Formula & Space group & System & Theory & Result \\
\hline
C$_4$Nb$_3$Ti & Pm-3m & - & HSE06 hybrid DFT & average DOS within approximately ±0.2 eV of the Fermi level 0.289 states/eV per atom \\
AlGa$_2$N$_4$Sc & P-4m2 & -2% biaxial strain in the (110) plane & PBE0 & calculated band gap 4.26 eV \\
As$_2$C$_2$Nb$_3$Ta & P3m1 & - & DFT (PBEsol) & bulk modulus 226 GPa \\
ZnSiN$_2$ (zinc silicon nitride) & R3m & - & CAM-B3LYP & calculated min. direct gap 5.386 eV \\
O$_4$Pb$_2$V & I4/mmm & on the lattice of Ba2VO4 & PET-OMat-S (machine-learned potential) & frequency of the lowest Γ-point optical mode (negative values denote imaginary frequencies) -124.6 cm-1 \\
Al$_2$Br$_6$Pb & R3 & - & PET-OMat-S+D3(BJ) (machine-learned potential) & shear modulus (VRH average) 4.13 GPa; Young's modulus (Voigt–Reuss–Hill average) 10.76 GPa; single-crystal elastic constant C11 20.55 GPa; single-crystal elastic constant C12 6.17 GPa; single-crystal elastic constant C13 3.16 GPa; single-crystal elastic constant C33 17.03 GPa \\
YZn$_2$Zr & P4/mmm & - & vdW-DF & V/N 21.2 A^3/atom \\
S$_7$SeSn$_3$Ti & R3m & - & HSE06 hybrid DFT & calculated band gap 1.22 eV \\